When an O atom (bonded to 2 In and 1 Zn; 3.52 Å from the defect) at an O vacancy holding one H (charge -1; as H on metal; the missing O was bonded to 1 In, 1 Ga and 1 Zn; nearest metals In at 1.8 Å, Zn at 1.9 Å, Ga at 2.1 Å, In at 2.7 Å and In at 3.5 Å) in amorphous InGaZnO4 is calculated with HSE06 on r2SCAN geometries (remark: such values missed their lab check; a learned potential made the glass; it may ionize in a larger cell; metals trap two of the electrons, and in HSE06 such forms are almost never as stable as charge +1), the ¹⁷O quadrupole coupling constant (C_Q) is 4.91 MHz.
When Ga-site-doped GaAs (F-43m) with 6.9×10²⁰ Cd atoms per cm³ (3.12% of that sublattice) (periodically repeated neutral dopants, lattice constants fixed at the undoped r2SCAN values, no SOC) is calculated with r2SCAN (remark: not checked against measurements), the Fermi energy measured down from the top of the valence band in the dopant-free host with as many holes and a uniform neutralizing background is 0.224 eV.
When a Si vacancy with added 2 H near the interface of HfO2/SiO2 on Si0.75Ge0.25(001) strained to Si (3.1 Å into the Si0.75Ge0.25 from interface 1, the upper (001) face of Si0.75Ge0.25 against SiO2) is calculated with HISS (remark: one site in one model; the defect moves or rebonds away from this site; an unsure charge correction; not checked against measurements), the passivation energy referenced to molecular H2 (negative = exothermic, EF at mid-gap of Si0.75Ge0.25) is 1.34 eV.
We ran PBEsol ΔSCF on r2SCAN+rVV10 geometries on a surface Mo atom (bonded to 10 Mo, and to Cl and Hf of the adsorbate; level with the adsorbate-free surface's top heavy atom; one of 2 alike) beside intact adsorbed HfCp2Cl2 on bare Mo(110) (coverage 0.89 per nm²) (remark: its lab check passed, but had no case like this; at best metastable, as a reacted form is lower) and found that its Mo 3d5/2 binding energy (referenced to the Fermi level, calibrated to one measured line) is 227.77 eV and its Mo 3d5/2 CLS relative to the substrate component is -0.13 eV.
When the band of the Si-O stretch of OH bonded to Si (mixed with the bend of OH bonded to Si; motion of the slab's own bonds; 4 modes per cell) at the reacting site before the step O-H* + Si(nPr)(OMe)3 → O-Si(nPr)(OMe)2* + MeOH on α-cristobalite SiO2(101) surface with 4.9 single silanol groups per nm² (lateral cell size 1.6 nm²) is calculated with PBEsol (remark: not checked against measurements; rough, from few k-points), the per-cell infrared absorption intensity summed over x and y in the surface plane is 620 km/mol.
When an O atom (bonded to 1 In and 2 Ga at 1.88 to 2.05 Å) in a-In–Ga–Zn–O with cation ratio In:Ga:Zn = 3:1:1 (quenched structure 1, no defects) is calculated with r2SCAN (remark: such values missed their lab check; a learned potential made the glass), the ¹⁷O quadrupole coupling constant (C_Q) is 3.32 MHz and the quadrupolar asymmetry is 0.34.
When an ordered monolayer of the carboxylic acid C11H5F17O2 (R-COOH → RCOO* + ½ H2, R = 1H,1H,2H,2H-perfluorodecyl) on clean Cu(100) single-crystal surface (areal density 3.16 nm⁻², 1-molecule supercell) is calculated with rev-vdW-DF2, the gauche defect count of the molecular tails is 1 per cell, the mean molecule–substrate bond count is 3 per molecule and the average O–Cu bond length (molecule–surface) is 2.08 Å.
We ran r2SCAN ΔSCF on r2SCAN+rVV10 geometries on a C atom (in C3H9Si; bonded to 3 H and Si; one of 3 alike) of reacted SiMe3F (split into C3H9Si (on Si) and F (on Si)) on bare Si(100), with buckled dimers (p(2×2)) (coverage 0.85 per nm²) (remark: not checked against measurements; other products may be lower) and found that its core-level C 1s binding-energy shift (relative to C bonded to 3 H and Si in gaseous SiMe3F) is -1.06 eV, its initial-state part of the C 1s shift (relative to C bonded to 3 H and Si in gaseous SiMe3F) is 0.60 eV and its final-state (screening) part of the C 1s shift (relative to C bonded to 3 H and Si in gaseous SiMe3F) is -1.66 eV.
When an unsupported monoclinic θ-Al2O3(001) film (C2/m, 6 cation layers) (Miller indices referred to a 11.8 × 2.9 × 5.6 Å cell, 2×1 surface cell, 1 H2O adsorbed per 34 Å² cell on each surface) is calculated with r2SCAN+rVV10 (remark: not checked against measurements), the relative change in interlayer spacing from the bulk value for cation layers 1 and 2 (layer 1 at the surface, mean of the two faces) is 0.5 %, the relative change in interlayer spacing from the bulk value for cation layers 2 and 3 (layer 1 at the surface, mean of the two faces) is 0.1 % and the relative change in interlayer spacing from the bulk value for cation layers 3 and 4 (layer 1 at the surface, mean of the two faces) is 0.0 %.
We ran r2SCAN+rVV10 on Pca2₁ ZrO2 with 6.25% Ce on the cation sites (Zr30Ce2O64 SQS (one configuration), (001) film strained biaxially by +1%, collective polarization reversal, o-t-o path) and found that its V‡ per cation site is 34.94 Å^3 and its calculated band-gap energy (at the transition state) is 2.6 eV.
We ran PBE0-D3(BJ)//ωB97X-D3(BJ) on the gas-phase ion-pair formation e⁻ + GeH2(SMe2) → GeH(SMe2)⁺ + H⁻ + e⁻ (remark: not checked against measurements) and found that its 0 K thermochemical limit for the reaction is 8.53 eV.
We ran LDA on wurtzite Al0.75Sc0.25N alloyed with Mg at 4.17% of the metal sites and O at 4.17% of the non-metal sites (fully relaxed, single Al34Sc12Mg2N46O2 SQS) and found that its piezoelectrically stiffened longitudinal sound velocity along the c axis is 8.98 km/s.
When the EI fragmentation HOCH2CH2OH + e⁻ → [OH]⁺ + CH2CH2OH + 2e⁻ (gas phase) (parent molecule: ethylene glycol) is calculated with CCSD(T)//ωB97X-D3(BJ), the 0 K thermochemical limit for the reaction is 16.97 eV.
When the gas-phase reaction Co(acac)3 → Co(acac)2 + acac (acac: acetylacetonato) is calculated with PBE0-D3(BJ) (remark: not checked against measurements; the functionals disagree widely), the ΔH_diss(298 K) of the bond is 153.3 kJ/mol and the entropy of reaction at 298 K and 1 bar is 258 J/(mol K).
We ran DD-PBE0 on HSE06 geometries on a Ni substitutional on Hf in m-hafnium oxide (charge -1, spin 1/2, about C1 symmetry, nucleus: O with 3 Hf at 2.13 to 2.30 Å and 1 Ni at 2.22 Å, 2.22 Å from the atom with the most spin) (remark: the ground state is unsure) and found that its Fermi contact hyperfine coupling a_iso of ¹⁷O is -8.00 MHz, its uniaxial hyperfine constant b of the oxygen-17 nucleus (A∥ = a + 2b) is 1.12 MHz, its eQV_zz/h at the ¹⁷O nucleus is -2.50 MHz and its Voronoi atomic spin population ρ is -0.009 electrons.
We ran LDA on α-PbO2-type TiO2 with 2 La for Ti and 1 O vacancy in 16 formula units (lowest arrangement found, stress-free) (remark: the same calculation in r2SCAN+rVV10 missed its lab check; the rutile cell is partly reconstructed; the rutile cell can't hold a distortion that may lower it; the α-PbO2-type cell is partly reconstructed; these methods wrongly put other TiO2 phases below rutile; the α-PbO2-type cell's phonons weren't tested) and found that its E_rel (rutile reference) is -140.1 meV per formula unit.
When a Cr substitutional on Hf in HZO (HfZrO4) (Pc, No. 7) (atomically ordered alloy, global-minimum geometry for each charge state q) is calculated with HSE06 (remark: the supercell may bias an open shell's anisotropy; not checked against measurements), the hydrostatic strain-induced shift in formation energy for charge state q = 0 at ΔV/V = -1.5% is -64 meV, the hydrostatic strain-induced shift in formation energy for charge state q = 0 at ΔV/V = +1.5% is 45 meV, the change in defect formation energy at -2% biaxial strain in the (001) plane for charge state 0 is -139 meV, the change in defect formation energy at +2% biaxial strain in the (001) plane for charge state 0 is -6 meV, the ΔEf (q = 0) at -1% strain under uniaxial stress along [100] is 22 meV and the ΔEf (q = 0) at +1% strain under uniaxial stress along [100] is -38 meV.
When Na on W's site in amorphous W2N (mean over sites) is calculated with r2SCAN (remark: not checked against measurements; a learned potential made the glass), the substitutional formation energy referenced to bulk Na and bulk W is 2.36 eV.
We ran PW6B95-D3(BJ)//ωB97X-D3(BJ) on the Mo(C2H5)F4···Zn(C2H5)F product complex formed by gas-phase ligand exchange between MoF5 and Zn(C2H5)2 (2S+1 = 2) (remark: not checked against measurements) and found that its enthalpy minus the summed enthalpies of the isolated reactants, all at 298 K is -163.5 kJ/mol.
We ran r2SCAN-D4/SMD//B3LYP-D4 with no outer waters on the aqueous equilibrium [MoO2(OH)2(H2O)] + H3PO4 ⇌ [MoO2(H2PO4)(OH)(H2O)2] (ligand, in any protonation state: phosphate) (remark: not checked against measurements, and ωB97M-V/SMD's mean absolute error on binding constants is 8.1 log units) and found that its log K at 25 °C is 1.3.
We ran r2SCAN on Al substituting for Co at the coincidence interface of B20 CoSi(001) with O-terminated α-quartz SiO2(0001) (substituting for Co 1.7 Å from the interface plane, one solute atom per 1.54 nm², matched at 8:7 surface cells, rotated by 0°, SiO2 strained by 2.9% and 1.8%) (remark: not checked against measurements; an idealized interface, with no sites tried inside the SiO2; the partner has distorted; the host has moments that may be an artifact; the interface was relaxed in a higher electronic state) and found that its E_seg relative to a substitutional site in bulk CoSi (negative if bound) is -2.44 eV.
When gaseous CH3CHF2 (name: 1,1-difluoroethane) is calculated with r2SCAN-D4//ωB97X-D3(BJ) (remark: this method's mean absolute error is over its lab check's limit), the IP_vert is 12.01 eV.
When layered hexagonal (held flat) GaN with Sc on 41.7% of the cation sites (clamped to the wurtzite phase's (0001) plane at -3% biaxial strain, one quasi-random Ga28Sc20N48 cell) is calculated with PBEsol (remark: not checked against measurements), the a lattice parameter is 3.232 Å and the lattice constant c is 5.175 Å.
We ran r2SCAN+rVV10 on a surface O atom (bonded to 3 Ru, and to Mo of the adsorbate; 0.1 Å above the adsorbate-free surface's top heavy atom) beside intact adsorbed Mo(NMe2)4 on Ru(0001) with a quarter monolayer of atomic oxygen adsorbed at hcp hollows in a (2×2) arrangement (adsorption density 0.99 nm⁻²) (remark: partly dissociated, with a bond stretched by over 18%) and found that its shortest O–Ru bond length is 2.04 Å, its longest O-Ru bond distance is 2.09 Å and its O(surface)-Mo(adsorbate) bond distance is 2.15 Å.